atomic O on the unpassivated (001) facet of m-ZrO2, surface coverage 0.93 /nm²; r2SCAN+rVV10 (remark: the surface is metastable, as it has a lower form); shortest interfacial O-Zr bond, adsorbate O to substrate Zr 2.10 Å; minimum O–O bond length, adsorbate to surface 1.48 Å